Simulation summary

At the HSE06+D3(BJ) level, Zr2Sn3S10 (space group P-3m1) shows a K_0 of 44 GPa. At the PBEsol level, Zr2AgCu (space group P4mm) shows a computed energy band gap of 0.00 eV. According to EAM (force field), PtAg3 (space group Pm-3m) (uniaxial strain ε = +2% along [111]) has an elastic strain energy of 3.071 meV atom⁻¹ and a uniaxial stress σ (positive in tension) of 2.994 GPa. At the r²SCAN level, SrCuBiSe3 (space group P21/m) shows an electron effective mass m* of 0.29 m₀. According to r²SCAN, KBaSeI (space group P4/mmm) has a ρ of 4.006 g/cc, a mean nearest-neighbour distance of 3.358 Å, an a-axis lattice constant of 4.749 Å, a cell parameter along the c axis of 7.026 Å and a mean distance d_avg of the 6 nearest atoms from the I site of 3.410 Å. At the vdW-DF2 level, InNbCu4 (space group F-43m) (remark: doubtful: a missing or small moment may come from starting with too little spin, or none) shows a net spin moment of 0.00 μB/atom. At the HSE06 level, high-pressure clinoenstatite (MgSiO3) (space group C2/c) (at 8 gigapascals) shows a frequency of the lowest Γ-point optical mode (negative values denote imaginary frequencies) of 171.8 cm^-1. At the r²SCAN level, Rb2Ba2AsSb (space group P4mm) shows an electron effective mass m* of 0.29 m₀. According to optPBE-vdW, TaNb3AsBi3 (space group Pmm2) has a cell volume per atom of 22.2 Å^3/atom. At the r2SCAN-L level, Mg4NiRh (space group Cmmm) (-1% biaxial strain parallel to (010)) shows a cell volume per atom of 16.4 Å^3/atom. At the r2SCAN+SOC level, LaAg4 (space group I4/mmm) shows an enthalpy of formation of -0.19 eV atom⁻¹. According to PBEsol, IrPd7 (space group Fm-3m) has a frequency of the lowest Γ-point optical mode (negative values denote imaginary frequencies) of 105.9 cm^-1, a dimensionless electron–phonon coupling λ_el-ph of 0.335 and an electronic mean free path at T = 300 K of 4.922 nm.